{"formula": "Bi6SSe4Te4", "case": "free-standing 2D crystal", "xc": "WC", "remark": "doubtful", "ionization energy [eV]": 5.78}
{"formula": "Bi2InSb3S9", "case": "sheet", "xc": "HSE06@PBE", "remark": "doubtful", "ionization energy [eV]": 5.97}
{"formula": "Ga3TeS2", "case": "sheet", "xc": "GGA-PBEsol", "ionization energy [eV]": 5.68}
{"formula": "ZnCl2", "case": "free-standing 2D crystal, -1% in-plane biaxial strain", "xc": "PBE+D3(BJ)", "ionization energy [eV]": 7.87}
{"formula": "HfS2", "case": "free-standing 2D crystal, +4% uniaxial strain along the shortest lattice vector", "xc": "GGA-PBE", "ionization energy [eV]": 6.40}
{"formula": "Co2Cl3Br3", "case": "free-standing 2D crystal", "xc": "DFT-LDA", "remark": "doubtful", "ionization energy [eV]": 6.48}
{"formula": "As2Se3", "case": "free-standing 2D crystal", "xc": "HSE06@PBE", "ionization energy [eV]": 5.54}
{"formula": "MgP2SnS6", "case": "free-standing 2D crystal, +1.6% in-plane biaxial strain", "xc": "DFT-LDA", "ionization energy [eV]": 5.89}